Simulation summary

RPA@PBEsol gives intermetallic FePt5 (No. 65) (FM state) (remark: doubtful: it includes the strain energy of another functional's geometry) a heat of formation of -0.18 eV per atom.

r²SCAN predicts that Cs2Tl3I2Br3 (No. 12) has a heat of formation of -1.38 eV per atom.

SevenNet-0 (machine-learned potential) predicts that ordered LiTa0.75Nb0.25O3 (No. 229) has a heat of formation of -2.53 eV per atom.

r²SCAN gives LaVNO (No. 123) a heat of formation of -1.70 eV per atom.

PBEsol predicts that cesium niobate (No. 160) has a heat of formation of -2.44 eV per atom.

MACE-MPA-0 (machine-learned potential) gives the indium nickel aluminum germanide In3NiAl3Ge2 (No. 189) a heat of formation of -0.03 eV per atom.

rev-vdW-DF2 predicts that ordered TaPtS3Te0.5Se0.5 (No. 8) (remark: doubtful: it includes the strain energy of another functional's geometry) has a heat of formation of -0.67 eV per atom.

SevenNet-l3i5 (machine-learned potential) predicts that the niobium molybdenum chromium nitride NbMoCr2N2 (No. 99) has a heat of formation of -0.48 eV per atom.

HSE06 predicts that CoPdAuAgSn4 (Cm) (remark: doubtful: it includes the strain energy of another functional's geometry) has a heat of formation of -0.11 eV per atom.

LDA predicts that the rubidium potassium sodium arsenide RbKNaAs (No. 186) has a heat of formation of -0.40 eV per atom.

r²SCAN predicts that intermetallic Co3PtCu3 (No. 160) (remark: doubtful: it includes the strain energy of another functional's geometry) has a heat of formation of 0.12 eV per atom.

PET-OMat-S (machine-learned potential) predicts that Fe2Pt2MnNi2 (C2/m) has a heat of formation of -0.18 eV per atom.